crystal & space group & case & functional & calculated band gap [eV] \\
\hline
trigonal Cd4Zn2S5Te & P3m1 & P = 0.5 GPa & vdW-DF-cx+U & 0.34 \\
monoclinic W2MoS3Se3 & Cm & biaxial ε∥ = +1.5%, (001) plane & optB88-vdW & 0.76 \\